The band of the bend of CH bonded to two C and Hf (mixed with the C-C stretch of CH bonded to two C and Hf; the highest in wavenumber of 5 such; 2 modes per cell) at the reacting site after the step O-Hf(C5H5)(NMe2)(OH)* + H2O → O-Hf(C5H5)(OH)2* + HNMe2 (earlier: HfCp(NMe2)3 binds at O-H and loses NMe2 as HNMe2, then H2O replaces the grafted group's NMe2 with OH, releasing HNMe2) on α-cristobalite SiO2(101) with 4.9 single silanols per nm² (1.6 nm² cell) was studied in rev-vdW-DF2 (remark: not checked against measurements; the product may have lower forms), where its infrared intensity (per cell, field normal to the surface) equals 0.9 km/mol.